Calculated properties

Q: What does rev-vdW-DF2 give for Li2Tl2STe3 (C2) (remark: without LO-TO splitting)?
A: The highest Γ-point phonon frequency is 389 cm^-1.

Task: estimate the PET-OMat-S (machine-learned potential) result for SrRu2GeAs (I4mm) (+2% biaxial strain in the (001) plane) (remark: without LO-TO splitting).
Answer: highest Γ-point phonon frequency 253 cm^-1

Task: estimate the HSE06 result for RbCsHg2As2 (P-3m1) (remark: without LO-TO splitting).
Answer: highest Γ-point phonon frequency 143 cm^-1

Q: What does PBEsol give for lanthanum yttrium oxide (Imma) (remark: without LO-TO splitting)?
A: The highest Γ-point phonon frequency is 632 cm^-1.

Task: estimate the r2SCAN+D3(BJ) result for KGeO6I (P312) (+2.4% uniaxial strain along [1-100], other dimensions held) (remark: without LO-TO splitting).
Answer: highest Γ-point phonon frequency 714 cm^-1

Task: estimate the HSE06 result for RePt8 (I4/mmm) (remark: without LO-TO splitting).
Answer: highest Γ-point phonon frequency 182 cm^-1

Task: estimate the PBEsol result for Ti2PdNi3Al2 (P-4m2) (remark: without LO-TO splitting).
Answer: highest Γ-point phonon frequency 342 cm^-1

Q: What does PBEsol give for Ta9Sn2Pb (C2/m) (-3.6% biaxial strain in the (100) plane, other dimensions held) (remark: without LO-TO splitting)?
A: The highest Γ-point phonon frequency is 243 cm^-1.

Q: What does HSE06 give for Pb4ZnSe2Te3 (R3m) (remark: without LO-TO splitting)?
A: The highest Γ-point phonon frequency is 148 cm^-1.

Task: estimate the r2SCAN result for SnSi4 (Imma) (remark: without LO-TO splitting).
Answer: highest Γ-point phonon frequency 490 cm^-1

Q: What does PBEsol give for Zn4Cu (I4/mmm) (remark: without LO-TO splitting)?
A: The highest Γ-point phonon frequency is 204 cm^-1.

Task: estimate the HSE06 result for silver(III) oxide (Fdd2) (remark: without LO-TO splitting).
Answer: highest Γ-point phonon frequency 605 cm^-1